First-principles data

formula	space group	case	theory	remark	defect formation energy [eV]
NiPd4	I4/mmm	neutral missing Ni atom (v_Ni), Ni-rich	DFT (r2SCAN)	-	1.1
rocksalt lead telluride	-	neutral missing Pb atom (v_Pb), Pb-rich	r2SCAN+rVV10	-	2.1
CsAuO	I4/mmm	neutral missing Cs atom (v_Cs), Cs-rich	r2SCAN+rVV10	-	3.5
Co3Pt5	P4/mmm	neutral Pt vacancy, site 2g at 0 0 0.26, Pt-rich	DFT (r2SCAN)	-	1.7
Sr3In2P4	Pnnm	neutral Sr vacancy, site 4g at 0.29 0.2 0, Sr-rich	r2SCAN+rVV10	-	4.8
AgInW2O8 (silver indium tungstate)	P2/c	neutral missing O atom (v_O), site 4g at 0.37 0.4 0.45, O-rich	DFT (r2SCAN)	-	4.3
Sr13Al6Si8O	C2/m	neutral missing Sr atom (v_Sr), site 2a at 0 0 0, Sr-rich	DFT (r2SCAN)	-	2.6
PdAsS	P213	neutral missing S atom (v_S), S-rich	DFT (r2SCAN)	-	1.5
mullite-type Bi2Ga4O9	-	neutral missing Bi atom (v_Bi), Bi-rich	DFT (r2SCAN)	-	6.6
BaMn2O(PO4)2	C2	neutral missing P atom (v_P), P-rich	r2SCAN+U	-	11.6
Sr3Cu2Cd2As4	P-3m1	neutral Sr vacancy, site 2c at 0 0 0.26, Sr-rich	DFT (r2SCAN)	-	3.1
Sr5(BO3)3F	Pnma	neutral missing Sr atom (v_Sr), site 8d at 0.03 0.61 0.25, Sr-rich	DFT (r2SCAN)	-	9.6
NiP4O11 (nickel ultraphosphate)	P21/c	neutral missing O atom (v_O), site 4e at 0.25 0.07 0.13, O-rich	r2SCAN+U	-	3.8
Mg2Rh5AlB2	P4/mbm	neutral Rh vacancy, site 8j at 0.07 0.21 0.5, Rh-rich	DFT (r2SCAN)	-	2.6
CaPd5P2	Immm	neutral Pd vacancy, site 8l at 0 0.2 0.35, Pd-rich	DFT (r2SCAN)	-	1.1
In4As3P	Pmm2	neutral missing In atom (v_In), site 1b at 0 0.5 0.02, In-rich	r2SCAN+rVV10	ends as As on In's site beside a vacancy of As	3.5
Ba20Ga5Ir7O44	Pm	neutral missing O atom (v_O), site 1a at 0.01 0 0.58, O-rich	DFT (r2SCAN)	-	2.3
V2P	Pnma	neutral V vacancy, site 4c at 0.14 0.25 0.56, V-rich	DFT (r2SCAN)	-	1.3
1T-rhodium ditelluride	P-3m1	neutral missing Rh atom (v_Rh), Rh-rich	r2SCAN+rVV10	-	2.3
Sr2P2Se6	P21/c	neutral missing Se atom (v_Se), site 4e at 0.37 0.0 0.77, Se-rich	r2SCAN+rVV10	-	1.2
trirutile Ta2VO6	-	neutral missing vanadium atom (Va_V), V-rich	r2SCAN+U	-	2.4
Lu2BiO2	I4/mmm	neutral Bi vacancy, Bi-rich	DFT (r2SCAN)	-	1.1
Ba3Al2Sn2	Immm	neutral missing Sn atom (v_Sn), Sn-rich	DFT (r2SCAN)	-	2.9
alpha-magnesium bismuthide	-	neutral missing Bi atom (v_Bi), Bi-rich	r2SCAN+rVV10	-	2.2
NbSiSb	P4/nmm	neutral missing Nb atom (v_Nb), Nb-rich	DFT (r2SCAN)	-	3.0
Sr3Ir4Sn13	Pm-3n	neutral Sn vacancy, site 2a at 0 0 0, Sn-rich	DFT (r2SCAN)	Another defect let the crystal relax to a form that is 3 meV per atom lower, so the crystal may be unstable, though in a metal so small a gain may come from the sampling of k-points	0.0
weberite-type La3TaO7	-	neutral missing Ta atom (v_Ta), Ta-rich	DFT (r2SCAN)	-	16.2
Sr6Bi3O2	I4/mmm	neutral missing Bi atom (v_Bi), site 4e at 0 0 0.18, Bi-rich	r2SCAN+rVV10	-	0.9
HfMn2Pt9	P4/mmm	neutral missing Hf atom (v_Hf), Hf-rich	DFT (r2SCAN)	-	5.2
Sr2SnO4 (strontium orthostannate)	P42/ncm	neutral missing Sn atom (v_Sn), Sn-rich	DFT (r2SCAN)	-	10.1
monoclinic wolframite-type copper tungstate	-	neutral missing O atom (v_O), site 4g at 0.25 0.11 0.87, O-rich	DFT (r2SCAN)	-	3.1
BaSr2MgSi2O8	P-3m1	neutral missing Sr atom (v_Sr), Sr-rich	DFT (r2SCAN)	-	9.6